Simulation summary

1. wurtzite ZnO (P6_3mc), nitrogen-for-oxygen substitution adjacent to a sodium-for-zinc substitution, charge +2, C1 symmetry, local vibrational mode: the highest of 2, mainly a stretch of O-N: RPBE at r2SCAN's lattice (remark: its lab check passed, but had no case like this) harmonic wavenumber 1401 cm-1
2. clean Mo(110) surface, band of the up-and-down vibration of H bonded to three Mo (mixed with the in-plane vibration of H bonded to three Mo; the higher in wavenumber of 2 such; one mode per cell) at the reacting site after the step SiH3* → SiH2* + H* (earlier: SiH4 dissociates at its bond to H), cell covering 1.1 square nanometres: r2SCAN+rVV10 (remark: such values missed their lab check in r2SCAN+rVV10; the product may have lower forms) harmonic wavenumber 1187 cm-1, harmonic wavenumber with D in place of H 843 cm-1
3. α-cristobalite SiO2(101) surface with 4.9 single silanol groups per nm², band of the antisymmetric deformation of CH3 bonded to Si (6 modes per cell) at the reacting site before the step O-SiMe3* + [AlMe2(OiPr)]2 → O-Al2Me3(OiPr)2* + SiMe4 (earlier: SiMe3(NMe2) binds at O-H and loses NMe2 as HNMe2), cell covering 1.6 square nanometres: r2SCAN+rVV10 (remark: such values missed their lab check in r2SCAN+rVV10) harmonic wavenumber (intensity-weighted mean) 1455 cm-1, harmonic wavenumber with D in place of H 1049 cm-1
4. GaN(10-10), with one NH2 on each top Ga and one H on each top N, band of the bend of NH bonded to Ga and Si (the higher in wavenumber of 2 such; one mode per cell) at the reacting site after the step N-H* + SiMe3(NMe2) → N-SiMe3* + HNMe2, 1.0 nm² cell: DFT-PBEsol (remark: another conformer than in r2SCAN+rVV10; the product may have lower forms) harmonic wavenumber 1163 cm-1
5. HfO2(001) (monoclinic, hydroxylated, 7.6 bridging OH/nm²), band of the O-H stretch of hydrogen-bonded OH bonded to two Hf (one mode per cell) at the reacting site after the step O-H* + O-MoO2Cl* → (O)2MoO2* + HCl (earlier: MoO2Cl2 binds at O-H and loses Cl as HCl), cell covering 1.1 square nanometres: rev-vdW-DF2 (remark: such values missed their lab check in r2SCAN+rVV10; the product may have lower forms) harmonic wavenumber 2784 cm-1
6. cubic Y2O3, native oxygen interstitial, charge 0, C1 symmetry, local vibrational mode: the only one, mainly a stretch of O-O: RPBE at r2SCAN's lattice (remark: its lab check passed, but had no case like this) harmonic wavenumber 879 cm-1
7. zinc-blende GaAs (F-43m), Be on Ga's site next to interstitial Li, charge 0, C3v symmetry, local vibrational mode: the highest of 4: RPBE at r2SCAN's lattice (remark: may depend on the cell's size and k-points) harmonic wavenumber 587 cm-1
8. ZB InP, beryllium-for-indium substitution adjacent to a selenium-for-phosphorus substitution, charge 0, C3v symmetry, local vibrational mode: the highest of 4, 2-fold degenerate: PBEsol at r2SCAN's lattice harmonic wavenumber (64-site cell, one k-point) 487 cm-1
9. clean Rh(111) surface, band of the Si-H stretch of SiH bonded to three Rh (one mode per cell) at the reacting site after the step SiH2Cl* → SiH2* + Cl* (earlier: SiH2Cl2 dissociates at its bond to Cl), cell covering 1.0 square nanometres: r2SCAN+rVV10 (remark: such values missed their lab check in r2SCAN+rVV10; the product may have lower forms) harmonic wavenumber 2160 cm-1, anharmonic wavenumber (Morse estimate) 2078 cm-1, harmonic wavenumber with D in place of H 1557 cm-1
10. bare (0001) surface of β-Si3N4, band of the N-C stretch of CH3 bonded to N (mixed with the N-C stretch of CH2 bonded to C and N; the higher in wavenumber of 2 such; one mode per cell) at the reacting site after the step Hf(NEtMe)4 → Hf(NEtMe)3* + NEtMe*, cell covering 1.5 square nanometres: DFT-PBEsol (remark: such values missed their lab check in r2SCAN+rVV10; the product may have lower forms) harmonic wavenumber 1016 cm-1
11. Ge(001)-2×1 surface without adsorbates, band of the scissor of SiH2 bonded to C and Ge (one mode per cell) at the reacting site after the step SiH3CH3(g) → SiH2CH3* + H* (at the two atoms of one dimer (bare Ge and bare Ge)), cell covering 2.6 square nanometres: DFT-PBEsol (remark: the product may have lower forms) harmonic wavenumber 886 cm-1
12. H-terminated Si(100)-(2×1) (one H per dimer atom), band of the Si-H stretch of SiH bonded to three Si (5 modes per cell) at the reacting site before the step Si-H* + Hf(MeCp)2Me(OMe) → Si-Hf(MeCp)2(OMe)* + CH4, cell covering 1.2 square nanometres: rev-vdW-DF2 harmonic wavenumber (intensity-weighted mean) 2083 cm-1
13. amorphous InGaZnO4 with a surface OH density of 6.9 nm⁻², band of the Ga-O stretch of OH bonded to Ga (the lower in wavenumber of 2 such; one mode per cell) at the reacting site after the step O-H* + O-AlMe2* → (O)2AlMe* + CH4 (earlier: AlMe3 monomer binds at O-H and loses Me as CH4), cell covering 1.2 square nanometres: rev-vdW-DF2 (remark: such values missed their lab check in r2SCAN+rVV10; one small patch, and a learned potential made the glass; the product may have lower forms) harmonic wavenumber 588 cm-1